Crystal; Symmetry; Case; Method; Remark; Substitutional energy [eV]
Pt2PdAl; Fmmm; Sn substituting for Al, 1 in 8; r²SCAN; -; 1.29
Mg₃Cd₃S₄Te₂; No. 156; point defect I_Te (next to 1 Cd and 3 Mg), 1 out of 8; LDA; doubtful: it includes the strain energy of another functional's geometry; 0.04
Mg₂LaZn₃; No. 191; point defect Cu_Mg, 1 out of 12; PBEsol; -; -0.19
CsCuBr3; C2221; Ag substituting for Cu, 1 in 8; PBEsol; -; 0.06
hexagonal Sb₂Te; No. 164; point defect As_Sb (site 1 of 3), 1 out of 24; rVV10; -; 0.12
chalcopyrite CuGaTe₂; No. 122; point defect Li_Ga, 1 out of 8; optB88-vdW; doubtful: it includes the strain energy of another functional's geometry; -0.47
Ta₆Mo; No. 166; point defect Nb_Ta (next to 3 Mo and 11 Ta), 1 out of 24; PBEsol; -; 0.05
Zr₄FeCo; No. 97; point defect Hf_Zr, 1 out of 16; PET-OMat-S (machine-learned potential); -; -0.06
La₂IrPd; No. 225; point defect Ni_Ir, 1 out of 8; HSE06; -; 1.02
PbSe₂; No. 140; point defect As_Se, 1 out of 16; PET-OMAD-S (machine-learned potential); -; 0.66
Ni₃Au₅; No. 65; point defect Ag_Au (site 1 of 3), 1 out of 20; MACE-MPA-0 (machine-learned potential); -; -0.03
In₂Al₅P₂As₅; No. 160; point defect S_As (site 1 of 5), 1 out of 20; HSE06; -; 0.57